La2CuAuSe4 (P2/c) was studied in r2SCAN with spin-orbit coupling, where its r²SCAN spin-splitting energy ΔE at the VBM equals 0.000 meV, its r2SCAN Rashba coefficient α_R at the valence band maximum equals 0.00 eV Å, its spin splitting at the bottom of the conduction band with the r2SCAN meta-GGA equals 0.000 meV, its Rashba parameter at the conduction band minimum (r2SCAN) equals 0.00 eV Å and its r2SCAN VBM valley splitting equals 0.000 meV.

Within r2SCAN with spin-orbit coupling, KAcPoTe (P-6m2) is found to have a r²SCAN spin-splitting energy ΔE at the VBM of 0.000 meV, a r2SCAN Rashba coefficient α_R at the valence band maximum of 0.00 eV Å, a spin splitting at the bottom of the conduction band with the r2SCAN meta-GGA of 0.000 meV, a Rashba parameter at the conduction band minimum (r2SCAN) of 0.05 eV Å and a r2SCAN VBM valley splitting of 0.000 meV.